Calculated properties

With DD-PBE0 on HSE06 geometries, we obtain for a gallium–yttrium defect pair (Ga_Al–Y_Al) in w-AlN (charge +1, spin 1/2, about C1 symmetry, nucleus: N with 2 Al at 1.91 to 1.95 Å, 1 Ga at 1.97 Å and 1 Y at 2.20 Å, with the most spin) a ¹⁴N Fermi contact hyperfine constant of 26.0 MHz, a nitrogen-14 anisotropic hyperfine parameter (A∥ − a)/2 of 33.0 MHz, a ¹⁴N quadrupole coupling constant e²qQ/h of 4.42 MHz and a N↑ − N↓ in the atom's Voronoi cell of 0.688 electrons.

With PBEsol on HSE06 geometries, we obtain for N on O's site next to Sc on Hf's site in monoclinic HfO2 in P21/c (charge -1, spin 1/2, on the O site with 4 Hf at a mean 2.20 Å, about C1 symmetry, nucleus: N with 3 Hf at 2.13 to 2.19 Å and 1 Sc at 2.53 Å, part of the defect and with the most spin) (remark: this charge is never the stable one) a ¹⁴N Fermi contact hyperfine constant of 13.4 MHz, a nitrogen-14 anisotropic hyperfine parameter (A∥ − a)/2 of 31.2 MHz, a ¹⁴N quadrupole coupling constant e²qQ/h of 5.61 MHz and a N↑ − N↓ in the atom's Voronoi cell of 0.702 electrons.

With PBEsol on HSE06 geometries, we obtain for an aluminum–magnesium defect pair (Al_Si–Mg_Si) in beta-N₄Si₃ (charge 0, spin 1/2, about C1 symmetry, nucleus: N with 3 Si at 1.72 to 1.73 Å, 2.74 Å from the atom with the most spin) a ¹⁴N Fermi contact hyperfine constant of 0.55 MHz, a nitrogen-14 anisotropic hyperfine parameter (A∥ − a)/2 of 1.76 MHz, a ¹⁴N quadrupole coupling constant e²qQ/h of -1.98 MHz and a N↑ − N↓ in the atom's Voronoi cell of 0.033 electrons.

With PBEsol on HSE06 geometries, we obtain for Mg on B's site next to a vacancy of N in BN in F-43m (charge -1, spin 1/2, about Cs symmetry, nucleus: N with 4 B at 1.55 to 1.57 Å, 3.85 Å from the atom with the most spin, mean of 2 alike) a ¹⁴N Fermi contact hyperfine constant of 3.57 MHz, a nitrogen-14 anisotropic hyperfine parameter (A∥ − a)/2 of 0.37 MHz, a ¹⁴N quadrupole coupling constant e²qQ/h of -0.12 MHz and a N↑ − N↓ in the atom's Voronoi cell of 0.006 electrons.

With r2SCAN on HSE06 geometries, we obtain for In on Ga's site next to Zn on Ga's site in wurtzite GaN in P63mc (charge 0, spin 1/2, about Cs symmetry, nucleus: N with 2 Ga at 1.91 Å, 1 Zn at 1.98 Å and 1 In at 2.12 Å, 3.16 Å from the atom with the most spin) (remark: in a test radical the isotropic part was over 25% off the all-electron value) a ¹⁴N Fermi contact hyperfine constant of 9.71 MHz and a nitrogen-14 anisotropic hyperfine parameter (A∥ − a)/2 of 6.39 MHz.

With PBEsol on HSE06 geometries, we obtain for an aluminum–oxygen defect pair (Al_Si–O_N) in N₂OSi₂ in Cmc2₁, no. 36 (charge +1, spin 1/2, about C1 symmetry, nucleus: N with 2 Si at 1.76 to 1.78 Å and 1 Al at 1.90 Å, with the most spin) a ¹⁴N Fermi contact hyperfine constant of 9.46 MHz, a nitrogen-14 anisotropic hyperfine parameter (A∥ − a)/2 of 19.2 MHz, a ¹⁴N quadrupole coupling constant e²qQ/h of 1.36 MHz and a N↑ − N↓ in the atom's Voronoi cell of 0.414 electrons.